1. a single Ru adatom on Mo(211): r²SCAN+rVV10 (remark: this method missed its lab check on barriers; the program warned about an electronic state; the slab's magnetism may be an artefact) hopping barrier along the easiest diffusion direction 0.606 eV, hopping diffusion barrier along the second easiest direction 1.796 eV, adatom–surface atom exchange barrier, E<sub>ex</sub> 1.411 eV
2. La<sub>2</sub>O<sub>3</sub> (0001) facet (hexagonal phase, hydroxylated with OH, rearranged) with F in place of OH at an areal density of 7.5 nm⁻², removal of one surface atom as LaF3(g), 1.20 nm² supercell: RPBE//r²SCAN+rVV10 (remark: not checked against measurements; an upper bound) removal energy at the easiest site found, with any ligands taken from the surface 4.02 eV
3. 4H-carborundum, V<sub>C</sub>-Al<sub>Si</sub>, 4H polytype, charge 0, spin 1/2, on the hexagonal site of C and the quasi-cubic site of Si, about Cs symmetry, nucleus: Si with 3 C at 1.87 to 1.90 Å, 3.22 Å from the atom with the most spin, mean of 2 alike: PBEsol on HSE06 geometries (remark: the isotropic part lacks core polarization) isotropic hyperfine interaction with the ²⁹Si nucleus -62.3 MHz, b(²⁹Si) (A∥ = a + 2b) -9.21 MHz
4. amorphous InGaZnO<sub>4</sub> quenched at 3 K/ps, Ga atom (bonded to 4 O; 3.52 Å from the defect) at interstitial H (charge -1; as H on metal; nearest metals Ga at 1.6 Å, In at 2.1 Å, Zn at 2.6 Å, Zn at 3.2 Å and Zn at 3.3 Å): LAK on r²SCAN geometries (remark: such values missed their lab check; a learned potential made the glass; usually not the lowest form at this charge; includes a lasting rearrangement of the glass) C_Q(⁷¹Ga) 17.4 MHz
5. gaseous InMe(nPr), name: methyl(propyl)indium: binary-encounter-Bethe (BEB) theory on Hartree-Fock orbitals with an ωB97M-V threshold (remark: not checked against measurements) Maxwell-averaged electron ionisation rate coefficient ⟨σv⟩ at T<sub>e</sub> = 2 eV 1e-15 m³/s, Maxwell-averaged electron ionisation rate coefficient ⟨σv⟩ at T<sub>e</sub> = 3 eV 5.4e-15 m³/s, Maxwell-averaged electron ionisation rate coefficient ⟨σv⟩ at T<sub>e</sub> = 5 eV 2.6e-14 m³/s, Maxwell-averaged electron ionisation rate coefficient ⟨σv⟩ at T<sub>e</sub> = 10 eV 1.2e-13 m³/s
6. ZrRhSn [No. 190], structure optimized with r2SCAN: DFT-PBEsol mean Fermi velocity v<sub>F</sub> 2.60 ×10⁵ m/s
7. free pair of neutral aluminum and argon atoms, lowest state found, referenced to the free atoms: scalar-relativistic CCSD(T) (remark: not checked against measurements) E<sub>int</sub> at R = 1.6 Å 7.670 eV, E<sub>int</sub> at R = 1.8 Å 3.841 eV, E<sub>int</sub> at R = 2 Å 2.047 eV, E<sub>int</sub> at R = 2.2 Å 1.140 eV, E<sub>int</sub> at R = 2.4 Å 0.643 eV, E<sub>int</sub> at R = 2.6 Å 0.354 eV
8. elemental silicon, In<sub>Si</sub>-Au<sub>Si</sub>, spin magnetic moments of 1 and 0 μB in charge states -1 and -2, respectively: hybrid DFT (HSE06) (remark: such energies were too low in their lab check) E<sub>opt</sub> (vertical), electron photoionization to the conduction band from charge -2 0.18 eV, vertical emission energy for recombination of a valence band hole with the defect in charge state -2 0.96 eV